Calculated properties

crystal & symmetry & method & mass density [g cm⁻³] & energy relative to the most stable decomposition products [meV/atom] & total DOS at the Fermi energy [per eV per atom] \\
\hline
Hf$_{5}$Os$_{6}$Ga$_{2}$ & I4/mmm & DFT-PBEsol & 17.22 & -4 & 0.10 \\